Simulation summary

According to HISS, a near-interface Si dangling bond backed by three C, SiO₂ on 4H-SiC(112̄0) (0.8 Å into the 4H-SiC from interface 1, total charge 0, reaction: Si-H + H2O → Si-OH + H2) (remark: one path at one site in one model; the products have a lower arrangement; not checked against measurements) has an energy of the final state relative to the neutral passivated site alone and H2O in the gas of 1.12 eV.